Computed values

Sc4SiN3 (P6_3/mmc) by r2SCAN => energy of formation -1.78 eV/atom
copper cobalt palladium telluride (CuCo4Pd2Te12) (Cm) by r²SCAN+rVV10 => density 8.01 g/cm³, energy above competing phases 34 meV/atom, cohesive energy 3.52 eV/atom, states at Fermi level 0.46 per eV per atom